Computed values

monoclinic ZrO2, chlorine substituting for oxygen (ClO), on the O site with 3 Zr neighbours at a mean 2.09 Å, net spin 0 μB at charge +3 and 1 μB at charge +2, in a metastable form at charge +2 | HISS + one-dimensional multiphonon theory with HSE06 coupling (remark: it has rearranged away from the named sites; the same atoms are lower as another defect; one charge is never the lowest (negative U); one vibration describes it poorly; from an extrapolated curve; near or past the s-wave limit, so it only shows fast capture; such values missed their lab check badly, and real capture can be far faster) | direct multiphonon capture cross-section at 300 K (electron capture at charge +3) 1.2e-14 cm²
cyclo[C(CH)CCHCHCH]* → cyclo[C(CH)CCCHCH]* + H* on the Al-terminated (10-11) surface of Ni2Al3 | RPBE//rev-vdW-DF2 | activation barrier from the adsorbed reactant 1.36 eV
gaseous ZrF4(NMe3), name: tetrafluoro(trimethylamine)zirconium | G0W0@ωB97X-D3(BJ)//ωB97X-D3(BJ) (remark: not checked against measurements) | binding energy of occupied level 19 (counted from the highest, with levels of like energy grouped) 39.6 eV
Si4O5N2 on (001)-oriented Si, Si atom (bonded to 1 H at 1.50 Å, 1 O at 1.64 Å and 2 Si at 2.36 to 2.39 Å; 3.1 Å from the defect's centre; 1.0 Å into the Si from the interface) at a regular Si-Si bond with added 2 H (charge 0; 1.0 Å into the Si from the interface) in a stack | r2SCAN ΔSCF on HSE06 geometries (remark: atoms' shifts narrowly missed their lab check; one small model of the interface; a bond of the stack has broken; the frozen core made Si's shifts 12% too large in test molecules) | core-level Si 2p binding-energy shift (relative to the same atom without the defect) -0.08 eV